First-principles data

Task: estimate the HSE result for silicon-site titanium neighboring silicon-site magnesium in 4H-SiC (4H, charge state 0, S = 1, kk configuration on the Si sublattice, approx. C1 symmetry) (remark: the ground state is unsure).
Answer: net spin on all the C atoms 1.81 electrons, net spin on all the Mg atoms 0.10 electrons, net spin on all the Si atoms 0.06 electrons and net spin on all the Ti atoms 0.03 electrons